Calculated properties

Task: estimate the r²SCAN result for the (10-1) face of NiMg2Ge2 in C2/m, No. 12 (no spin).
Answer: E_surf 0.98 J/m²

Q: What does r²SCAN give for MgPb2O3 in Pnma, No. 62?
A: The calculated smallest direct band-gap energy Eg,dir is 2.59 eV.

Task: estimate the DFT-LDA result for Ti4ZnN3 in P63/mmc, No. 194.
Answer: cell volume per atom 10.7 Å^3/atom

Task: estimate the r²SCAN result for the (0001) surface of Li3GdP2 in P-3m1 (remark: may be polar).
Answer: E_surf 0.93 J/m²

Q: What does HSE give for ScB3O6 in Ibam, No. 72?
A: The calculated bandgap energy is 5.86 eV.

Q: What does r²SCAN give for Al2BeSiN4 in Pc, No. 7?
A: The cell volume per atom is 9.3 Å^3/atom.

Q: What does r²SCAN give for ZnHf4N2 in P63/mmc, No. 194?
A: The total magnetic moment per atom is 0.00 μ_B/atom.

Task: estimate the the study of a defect in HSE06 (with r2SCAN's lattice and size correction) result for Ti vacancy in TiO2-II in Pbcn.
Answer: HSE06 donor ionization energy 2.61 eV, HSE06 defect acceptor level above the VBM 1.60 eV and deepest defect energy level above the VBM or below the CBM, whichever is closer (DFT-HSE06) 1.60 eV

Task: estimate the r²SCAN result for interstitial Ni in Zr3N4 in Pnma (remark: may include the filling of a band).
Answer: binding energy for single-Ni insertion -1.92 eV

Task: estimate the r²SCAN result for WCa2SrN4 in Pbca, No. 61.
Answer: D_calc 5.08 g cm⁻³, energy relative to the most stable decomposition products -7 meV/atom and E_coh 5.39 eV per atom

Q: What does r²SCAN give for Ga3Co4Ge in Im-3m, No. 229?
A: The D_calc is 9.17 g cm⁻³, the energy relative to the most stable decomposition products is 45 meV/atom, the E_coh is 4.04 eV per atom and the DOS at the Fermi level is 0.25 per eV per atom.

Task: estimate the r²SCAN result for the (101) face of Cu7LiP8N16 in I-4, No. 82 (remark: may be polar).
Answer: E_surf 1.74 J/m²

Task: estimate the r²SCAN result for the (100) surface of rock-salt HfN in Fm-3m.
Answer: r²SCAN adsorption energy of H -0.70 eV, r²SCAN adsorption energy of N -0.23 eV and r2SCAN adsorption energy of H relative to that of N -0.468 eV

Task: estimate the r2SCAN+rVV10, against HSE06's band edges result for a germanium atom occupying an arsenic lattice site (GeAs) in Sn2CdMgAs4 in I-4, No. 82.
Answer: acceptor transition level relative to the valence band maximum 0.26 eV and deepest defect transition level, from the nearer of the VBM and CBM 0.26 eV

Task: estimate the r²SCAN result for the (11-21) face of In3Pd2Y3 in P-62m, No. 189.
Answer: r²SCAN adsorption energy of H -0.717 eV, ΔE_ads(CO) at the r²SCAN level -1.38 eV and E_ads(H) − E_ads(CO) (r²SCAN) 0.67 eV

Task: estimate the r2SCANh result for Sn15MnMg16O48 in R3, No. 146 (remark: the magnetic order is undecided).
Answer: largest atomic magnetic moment 2.61 μ_B and spontaneous magnetization 0.04 T